| crystal | symmetry | case | functional | result |
|---|---|---|---|---|
| CoFeBi2O8 | Cmmm | at 3 GPa | r2SCAN | lattice parameter a 6.476 Å; lattice parameter b 6.489 Å; c 6.544 Å; calculated density 7.980 g/cm³; mean nearest-neighbour (NN) spacing 1.918 Å; shortest center-to-vertex distance in the Co coordination polyhedron 1.861 Å |
| CaPbCu4O6 | Pmm2 | - | PBEsol | heat of formation -1.06 eV/atom |